Calculated properties

The band of the antisymmetric deformation of CH3 bonded to Al (4 modes per cell) at the reacting site after the step O-SiMe3* + AlMe3 → O-AlMe2* + SiMe4 (earlier: SiMe3(NMe2) binds at O-H and loses NMe2 as HNMe2) on OH-terminated α-cristobalite SiO$_{2}$(101) with 4.9 single Si-OH groups per nm² (1.6 nm² surface cell) was studied in r2SCAN+rVV10 (remark: such values missed their lab check in r2SCAN+rVV10; the product may have lower forms), where its harmonic wavenumber of the band's lowest mode equals 1451 cm-1 and its harmonic wavenumber of the band's highest mode equals 1467 cm-1.